Simulation summary

HfCo4Al3 in P4/mmm, no. 123, zirconium atom occupying a hafnium lattice site (Zr(Hf)), substituted fraction x = 1/4
functional: PBEsol+DMFT
largest screened d-shell local moment in the paramagnetic phase: 0.235 Bohr magnetons
highest instantaneous on-site magnetic moment of the d electrons: 1.373 Bohr magnetons

LT-TiPtGe, molybdenum atom occupying a germanium lattice site (Mo(Ge)), 25% Mo substitution
functional: PBEsol+DMFT
largest screened d-shell local moment in the paramagnetic phase: 0.852 Bohr magnetons
highest instantaneous on-site magnetic moment of the d electrons: 2.029 Bohr magnetons

Ca2MnO4 (dicalcium manganate) in Cmce, no. 64, neutral manganese vacancy (V(Mn)), 28-site supercell
functional: PBEsol+DMFT
remark: not the ground state
largest screened d-shell local moment in the paramagnetic phase: 2.875 Bohr magnetons
highest instantaneous on-site magnetic moment of the d electrons: 3.110 Bohr magnetons

2H-NbSe2 in P63/mmc, Mo substituting for Nb, 1 in 8
functional: PBEsol+DMFT
largest screened d-shell local moment in the paramagnetic phase: 0.359 Bohr magnetons
highest instantaneous on-site magnetic moment of the d electrons: 1.806 Bohr magnetons

MoIr6Rh in P-6m2, no. 187, neutral rhodium on the iridium site (Rh(Ir)) (site 2 of 2), 24-site supercell
functional: PBEsol+DMFT
largest screened d-shell local moment in the paramagnetic phase: 0.126 Bohr magnetons
highest instantaneous on-site magnetic moment of the d electrons: 1.763 Bohr magnetons

Cu2CrGaO4 in C2/m, no. 12, cadmium atom occupying a copper lattice site (Cd(Cu)), substituted fraction x = 1/8
functional: PBEsol+DMFT
largest screened d-shell local moment in the paramagnetic phase: 2.916 Bohr magnetons
highest instantaneous on-site magnetic moment of the d electrons: 3.062 Bohr magnetons

(110) HfIrCoAl surface in F-43m, no. 216, 6.5 Å thick
functional: PBEsol+DMFT
largest screened d-shell local moment in the paramagnetic phase: 0.380 Bohr magnetons
highest instantaneous on-site magnetic moment of the d electrons: 1.473 Bohr magnetons
effective mass enhancement: 1.322

WMn2Ga in Fm-3m, no. 225
functional: PBEsol+DMFT
largest screened d-shell local moment in the paramagnetic phase: 0.528 Bohr magnetons
highest instantaneous on-site magnetic moment of the d electrons: 1.968 Bohr magnetons

YRu4Sn6 in I-42m, no. 121
functional: PBEsol+DMFT
largest screened d-shell local moment in the paramagnetic phase: 0.070 Bohr magnetons
highest instantaneous on-site magnetic moment of the d electrons: 1.446 Bohr magnetons
effective mass enhancement: 1.115

Ni3O4 in Cmmm, no. 65, neutral oxygen vacancy (V(O)) (4-fold site), 28-site supercell
functional: PBEsol+DMFT
largest screened d-shell local moment in the paramagnetic phase: 1.836 Bohr magnetons
highest instantaneous on-site magnetic moment of the d electrons: 1.888 Bohr magnetons

Hf4Ti3C3N4 in R3m
functional: PBEsol+DMFT
largest screened d-shell local moment in the paramagnetic phase: 0.162 Bohr magnetons
highest instantaneous on-site magnetic moment of the d electrons: 1.494 Bohr magnetons

V2CoNiSi2 in P-4m2, no. 115, neutral cobalt vacancy (Vac(Co)), 24-site supercell
functional: PBEsol+DMFT
largest screened d-shell local moment in the paramagnetic phase: 0.398 Bohr magnetons
highest instantaneous on-site magnetic moment of the d electrons: 1.905 Bohr magnetons

Nb2RuAl3 in P63/mmc, no. 194
functional: PBEsol+DMFT
largest screened d-shell local moment in the paramagnetic phase: 0.144 Bohr magnetons
highest instantaneous on-site magnetic moment of the d electrons: 1.752 Bohr magnetons
effective mass enhancement: 1.134

Zn2Cr3GaSe8 in R-3m, no. 166, neutral gallium interstitial (Ga(i)), 28-site supercell
functional: PBEsol+DMFT
remark: not the ground state
largest screened d-shell local moment in the paramagnetic phase: 3.494 Bohr magnetons
highest instantaneous on-site magnetic moment of the d electrons: 3.668 Bohr magnetons

Hf2TaNbO8 in Cmm2
functional: PBEsol+DMFT
largest screened d-shell local moment in the paramagnetic phase: 1.613 Bohr magnetons
highest instantaneous on-site magnetic moment of the d electrons: 1.979 Bohr magnetons

(110) IrRhCoAl3 surface in P4mm, no. 99, 6.2 Å thick
functional: PBEsol+DMFT
largest screened d-shell local moment in the paramagnetic phase: 0.366 Bohr magnetons
highest instantaneous on-site magnetic moment of the d electrons: 1.425 Bohr magnetons
effective mass enhancement: 1.351

Ni2Ge (dinickel germanide) in P63/mmc, no. 194
functional: PBEsol+DMFT
largest screened d-shell local moment in the paramagnetic phase: 0.088 Bohr magnetons
highest instantaneous on-site magnetic moment of the d electrons: 0.995 Bohr magnetons

(010) Co3NiCu3 surface in Imm2, no. 44, 3.5 Å thick
functional: PBEsol+DMFT
largest screened d-shell local moment in the paramagnetic phase: 1.410 Bohr magnetons
highest instantaneous on-site magnetic moment of the d electrons: 1.786 Bohr magnetons
effective mass enhancement: 4.564

Ta6PdPt in Pm-3, no. 200
functional: PBEsol+DMFT
largest screened d-shell local moment in the paramagnetic phase: 0.020 Bohr magnetons
highest instantaneous on-site magnetic moment of the d electrons: 0.888 Bohr magnetons
effective mass enhancement: 1.004

Zr6CuAs2, (10-10)-oriented slab, roughly 13 angstroms thick, using the ordered phase's crystallographic axes, outermost zirconium atoms replaced by hafnium
functional: PBEsol+DMFT
largest screened d-shell local moment in the paramagnetic phase: 0.010 Bohr magnetons
highest instantaneous on-site magnetic moment of the d electrons: 0.543 Bohr magnetons
effective mass enhancement: 1.001

Zr2Fe3Ni in R-3m, no. 166, neutral iron on the nickel site (Fe(Ni)), 24-site supercell
functional: PBEsol+DMFT
remark: not the ground state
largest screened d-shell local moment in the paramagnetic phase: 0.754 Bohr magnetons
highest instantaneous on-site magnetic moment of the d electrons: 1.944 Bohr magnetons

K2NaCuF6 elpasolite
functional: PBEsol+DMFT
largest screened d-shell local moment in the paramagnetic phase: 1.789 Bohr magnetons
highest instantaneous on-site magnetic moment of the d electrons: 1.838 Bohr magnetons

MgHfFe4 in F-43m, no. 216, osmium atom occupying an iron lattice site (Os(Fe)), substituted fraction x = 1/16
functional: PBEsol+DMFT
largest screened d-shell local moment in the paramagnetic phase: 1.038 Bohr magnetons
highest instantaneous on-site magnetic moment of the d electrons: 2.010 Bohr magnetons

(100) Hf2TiCrN4 surface in I-4m2, no. 119, 8.8 Å thick
functional: PBEsol+DMFT
largest screened d-shell local moment in the paramagnetic phase: 3.931 Bohr magnetons
highest instantaneous on-site magnetic moment of the d electrons: 4.055 Bohr magnetons